DFT results

According to r2SCAN+rVV10//rev-vdW-DF2, the reaction MoCp2* → Mo(Cp)* + (Cp)* on Si-terminated Mo3Si(110) (remark: this method puts whole depositions too far uphill) has a reaction energy with each species adsorbed separately of -1.07 eV. At the r2SCAN+rVV10//rev-vdW-DF2 level, loss of a C atom from CH$_2$C* to the Si-terminated NiSi$_2$(111) surface, leaving CH$_2$* + C* (remark: not checked against measurements) shows a reaction energy with each species adsorbed separately of 1.70 eV. According to optB88-vdW//rev-vdW-DF2, surface decomposition of CH$_3$Cl* to CH$_3$* + Cl* on the Al termination of Al$_3$Ti(110) (remark: not checked against measurements) has a reaction energy with each species adsorbed separately of -1.51 eV. According to optB88-vdW//rev-vdW-DF2, loss of one H atom from adsorbed SiHI to the surface, forming SiI* and H*, on Si-terminated MoSi$_2$(112) in the tetragonal phase (remark: not checked against measurements; the surface itself rearranges) has a reaction energy with each species adsorbed separately of -0.10 eV. At the r2SCAN+rVV10//rev-vdW-DF2 level, Si$_2$H$_6$(ads) → SiH$_3$SiH$_2$(ads) + H(ads) on Mo(110) at a F precoverage of 7.1 nm⁻² (in-plane cell area 1.12 nm²) (remark: not checked against measurements; the layer rearranges into a higher form than its reference, and a lower one may exist; an adsorbate has partly split; an adsorbed state may be short-lived; it may split as it lands) shows a reaction energy with each species adsorbed separately of -1.31 eV. According to optB88-vdW//rev-vdW-DF2, CH$_3$C(O)CHC(CH$_2$)O* → CH$_2$C(O)CHC(CH$_2$)O* + H* on Pt(111) (remark: not checked against measurements) has a reaction energy with each species adsorbed separately of 0.04 eV. According to HSE06-D3(BJ)//r2SCAN+rVV10, the etch step (*N)2SiF2 + COF2(g) → (*N)SiF3 + *N(COF) (COF2 breaking the Si-N back bond; once the site has reacted with 1 HF; the site also has a dative bond to *NH2) on β-Si3N4(0001) with 6.0 NH2 and 6.0 NH per nm² (1.50 nm² cell) (remark: not checked against measurements; other bonds change too) has a ΔE$_{rxn}$ (separated reactants → product, best site found) of -0.64 eV. According to rev-vdW-DF2, the reaction CoCp(CO)* → Co(Cp)* + CO* on Al/Co-terminated CoAl(110) (remark: this method puts whole depositions too far uphill) has a reaction energy with each species adsorbed separately of -0.31 eV. According to optB88-vdW//rev-vdW-DF2, the reaction SiH3Cl* → SiH2Cl* + H* on Ni/Si-terminated NiSi(010) (axes b < a < c) (remark: not checked against measurements) has a reaction energy with each species adsorbed separately of -0.57 eV. At the rev-vdW-DF2//r2SCAN+rVV10 level, the etch step *RuCl + *Cl → RuCl2(g) (the Ru is an adatom, and takes Cl from the terrace) on Ru(0001) with 1.0 Cl/nm² on the terrace (surface area of 1.01 nm² per cell) (remark: not checked against measurements; the open-shell product is less sure) shows a ΔE$_r$ for forming the separated products of 5.50 eV and an energy change on desorption of the gaseous product of 5.28 eV. According to r2SCAN+rVV10//rev-vdW-DF2, the surface reaction SiH$_3$N(CH$_3$)$_2$(ad) → N(CH$_3$)$_2$(ad) + SiH$_3$(ad) on Si-terminated TiSi$_2$(021) (C49 phase, axis order a < c < b) (remark: not checked against measurements; the surface itself rearranges) has a reaction energy with each species adsorbed separately of -0.71 eV. At the RPBE//rev-vdW-DF2 level, the reaction W(CH3)Br* → WBr* + CH3* on W(110) (remark: this method puts whole depositions too far uphill) shows a reaction energy with each species adsorbed separately of 0.01 eV. According to r2SCAN+rVV10//rev-vdW-DF2, the carbon-depositing step CNH* → NH* + C* on mixed nitrogen/titanium-terminated TiN(100) (remark: not checked against measurements) has a reaction energy with each species adsorbed separately of 0.86 eV. At the r2SCAN+rVV10//rev-vdW-DF2 level, breakdown of CH$_2$C(C)CH$_2$ already adsorbed on Al-terminated θ-CuAl$_2$(001) into co-products CH$_2$CC* and CH$_2$* (remark: not checked against measurements; the surface itself rearranges) shows a reaction energy with each species adsorbed separately of 0.02 eV. According to rev-vdW-DF2//r2SCAN+rVV10, the reaction GaCl3(g) → GaCl2* + Cl* (dissociative adsorption) at two neighbouring atoms of a step's edge (bare Si and bare Si) on otherwise H-covered Si(001)-2×1 with unrebonded SB steps (4.73 nm² cell) (remark: not checked against measurements) has an energy of the product relative to the separated reactants of -2.91 eV. According to rev-vdW-DF2, the bond-breaking step that turns adsorbed Al(C$_2$H$_5$)F into adsorbed Al(C$_2$H$_5$) plus fluorine adatom on Al/Ir-terminated IrAl(110) (remark: this method puts whole depositions too far uphill) has a reaction energy with each species adsorbed separately of 0.87 eV.